a protonolysis intermediate (RuCl2(CO)3 + N2H4 → Ru(NH2NH)Cl(CO)3 + HCl, gas phase) (singlet PES, new Ru–N bond alongside the initial H–N bond, without any other reacting bonds) was studied in ωB97X-D3(BJ), where its H-Cl bond distance (bond that forms during the reaction) equals 2.04 Å and its Mayer bond order (MBO) of the H–Cl bond created during the reaction equals 0.23.
the transition state for the gas-phase protolysis reaction GeCl3OCH3 + CH3OH → GeCl2(OCH3)2 + HCl (reaction path with 2S+1 = 1) was studied in ωB97X-D3(BJ), where its length of the forming H–Cl bond equals 1.66 Å and its MBO(H···Cl) for the bond being formed equals 0.41.
the gas-phase reaction of RhCl3 with (CH3)3CNH2 to form Rh((CH3)3CNH)Cl2 by proton transfer and HCl elimination was studied in ωB97X-D3(BJ), where its length of the new hydrogen–chlorine bond in the second reaction product equals 1.28 Å and its Mayer bond order of the second product's new hydrogen–chlorine bond equals 0.99.
Within ωB97X-D3(BJ), the gas-phase reaction Ta(CH3)3ClF + HF → Ta(CH3)3F2 + HCl is found to have a length of the new hydrogen–chlorine bond in the second reaction product of 1.28 Å and a Mayer bond order of the second product's new hydrogen–chlorine bond of 0.99.
the transition state of the gas-phase protolysis Ta(CH3O)(CH3)3Cl + CH3OH → Ta(CH3O)2(CH3)3 + HCl (singlet path) was studied in ωB97X-D3(BJ), where its length of the forming H–Cl bond equals 1.52 Å and its MBO(H···Cl) for the bond being formed equals 0.58.
Within ωB97X-D3(BJ), the exit-channel complex of the protolysis InCl3(g) + HBr(g) → InBrCl2(g) + HCl(g) (in the singlet electronic state) is found to have a H-Cl bond distance (bond that forms during the reaction) of 1.29 Å and a Mayer bond order (MBO) of the H–Cl bond created during the reaction of 0.93.
Within ωB97X-D3(BJ), the product complex of the gas-phase protolysis MoH3Cl2 + H2 → MoH4Cl + HCl (doublet) is found to have a H-Cl bond distance (bond that forms during the reaction) of 1.28 Å and a Mayer bond order (MBO) of the H–Cl bond created during the reaction of 0.95.
the transition state for the gas-phase protolysis reaction MoO(NH2)2Cl2 + NH3 → MoO(NH2)3Cl + HCl (2-step reaction in the singlet state, step 2) was studied in ωB97X-D3(BJ), where its H-Cl bond distance (bond that forms during the reaction) equals 1.44 Å and its Mayer bond order (MBO) of the H–Cl bond created during the reaction equals 0.71.